Simulation summary

Crystal & System & Functional & Remark & Energy relative to H on the surface [eV] \\
\hline
subsurface H_i in Pd(111) & H coverage 15.1 atoms/nm² (9 per cell), most weakly bound atom at its most stable subsurface site within 2.15 Å of the surface, the rest staying adsorbed & rev-vdW-DF2 & this method missed its lab check on pure metals & 0.38 \\
subsurface H_i in Mo(100) & H coverage 15.1 atoms/nm² (12 per cell), most weakly bound atom at its most stable subsurface site within 2.15 Å of the surface, the rest staying adsorbed & RPBE on rescaled rev-vdW-DF2 geometries & the same calculation in rev-vdW-DF2 missed its lab check on pure metals & 0.92 \\
subsurface interstitial H in the TiN(100) slab & H areal density 1.4 nm⁻², energetically preferred site in the top 2.15 Å of the solid & rev-vdW-DF2 & this method missed its lab check on pure metals; reference state: run without spin, though it may be magnetic & 1.74 \\
subsurface interstitial H under the Si/Ti-terminated Ti5Si3(0001) surface & the most weakly bound atom of an adsorbed layer of 10.4 H atoms/nm² (5 per cell), with the others left on the surface, most stable site up to 2.15 Å deep & RPBE on rescaled rev-vdW-DF2 geometries & the same calculation in rev-vdW-DF2 missed its lab check on pure metals & -0.36 \\